Calculated properties

the tetragonal AlInP2 (100) [zincblende (110)]/cubic RuSe2 (100) interface was studied in r2SCAN+rVV10, where its work per unit area to separate the interface into two free surfaces equals 1.26 J/m^2, its d_min (film–substrate) equals 2.42 angstrom and its interface dipole potential step ΔV equals 0.262 eV.